Computed values

formula & symmetry & method & remark & E$_{f}$ [eV/atom] & expt. \\
\hline
SbScSeTe$_{2}$ & R3m, rhombohedral & DFT (LDA) & - & -0.80 & - \\
ZnHg$_{8}$S$_{3}$Te$_{6}$ & P31m, trigonal & DFT-PBE & - & -0.20 & - \\
titanium nickel germanide TiNiGe & Pnma, orthorhombic & DFT (LDA) & doubtful: it includes the strain energy of another functional's geometry & -0.75 & - \\
lanthanum yttrium oxide LaYO$_{3}$ & P$\bar{3}$m1, trigonal & r2SCAN+D3(BJ)-ATM & - & -3.77 & - \\
Ca2PtZn & Amm2 & DFT (LDA) & doubtful: it includes the strain energy of another functional's geometry & -0.62 & - \\
In3GaTe2Se2 & Cm & PET-OMat-S+D3(BJ) (machine-learned potential) & - & -0.37 & - \\
Li2SeO4 & P21/c & r2SCAN+rVV10 & doubtful: it includes the strain energy of another functional's geometry & -1.63 & Li2SeO4 (R-3): formation enthalpy -1127.7 kJ/mol, or -1.6697 eV/atom (single crystal, 298.15 K, solution calorimetry) \\
sodium indium fluoride NaInF$_{4}$ & R$\bar{3}$m, rhombohedral & SevenNet-0 (machine-learned potential) & - & -2.57 & - \\